Calculated properties

[rev-vdW-DF2] 1T-Nb2CS2 in P-3m1, +1.5% shear strain between [1-100] and [0001]: calculated band gap = 0.00 eV; vs measured: unstrained Nb2CS2 (MXene): band gap 0 eV (a metal, no gap)
[DFT (r2SCAN)] Ru₂TaZrBa₄O₁₂ in R-3m, (0001) biaxial strain, ε = -1%: volume = 14.1 Å³ per atom
[DFT (PBEsol)] SnPbHgMgTe₄ in P2/m: calculated band gap = 0.00 eV
[WC] PbHf₄C₂As in P-6m2 (remark: doubtful: it includes the strain energy of another functional's geometry): formation energy = -0.88 eV per atom
[DFT-LDA] ScNbO4 in Cmmm, -0.8% uniaxial strain along [100]: hole mass (harmonic mean over directions) = 1.907 m_e, energy relative to the unstrained cell = 1.142 meV/atom, uniaxial stress, positive in tension = -3.817 GPa
[DFT (r2SCAN)] GaPt₂La in P6₃/mmc: formation energy = -1.09 eV per atom
[PBEsol+SOC] Co₈WTiTa₂ in P-4m2 (remark: doubtful: the result may owe much to the strain of another method's geometry): magnetic moment = 0.30 μB per atom
[PBEsol+DMFT] Ti₂LaBaO₆ in P4/mmm: largest lasting moment of a d shell in the paramagnet = 0.187 μB, largest instantaneous moment of a d shell = 1.258 μB, mass enhancement of the quasiparticles = 1.378
[hybrid DFT (HSE06)] Al₂CoCu₂Nb in Pmma, uniaxially strained by +2% along [010], zero transverse strain: calculated band gap = 0.00 eV
[DFT (PBEsol)] RhKSe₂ in R-3m, [0001] axis strained uniaxially by -1%: volume = 22.2 Å³ per atom
[RPA@r2SCAN] CoTeCl in C2/m: formation energy = -0.46 eV per atom
[optB88-vdW] Si5C3 in P-4m2: calculated band gap = 0.00 eV